Compound	Symmetry	Method	Remark	Energy of mixing from VIr and VCo in the P4/mmm structure [meV/atom]
V3CoIr2	C2/m	r²SCAN	doubtful: the cell and its end members may not have kept one structure	-5.709